Simulation summary

We ran r2SCAN meta-GGA on tetragonal ordered Sc0.5In0.5N (P-4m2, No. 115) (remark: doubtful: it includes the strain energy of another functional's geometry) and found that its formation energy is -0.96 eV per atom.

We ran DFT (PBEsol) on antifluorite Li2Se (Fm-3m) (+2% uniaxial strain along [111]) (remark: without LO-TO splitting) and found that its highest zone-center phonon is 350 cm⁻¹.

We ran TPSS on cubic NaSbF6 (Fm-3m, No. 225) (+3% uniaxial deformation along [111], cell otherwise fixed) and found that its electron effective mass is 0.99 electron masses.

When delta′-Al3Li (Pm-3m, No. 221) is calculated with r2SCAN meta-GGA, the density of states within about 0.2 eV of the Fermi level is 0.299 states/eV per atom, the mean Fermi velocity is 12.20 10⁵ m/s, the Drude plasma energy (mean over directions) is 8.795 eV and the resistivity times mean free path, ρλ (mean over directions) is 8.257 10⁻¹⁶ Ω m².